DFT results

* dissociation of adsorbed CH₃C(C)C(C)CH₃ into adsorbed CH₃C(C)C(C)CH₂ and H on Ru(0001): rev-vdW-DF2 (remark: this method missed its lab check) activation barrier from the adsorbed reactant 0.78 eV